Computed values

compound; symmetry; case; method; result
TiZrVS6; P3m1; -; rev-vdW-DF2; "density of states N(E) averaged over approximately EF ± 0.2 eV 0.253 states/eV per atom; spin polarisation near the Fermi level 59.84 %; largest on-site spin moment 1.075 μB"
cubic perovskite SrTaO3; Pm-3m, no. 221; ε_biax = +4.5% in the (110) plane, all other strains zero; LDA (VWN); density of states N(E) averaged over approximately EF ± 0.2 eV 0.259 states/eV per atom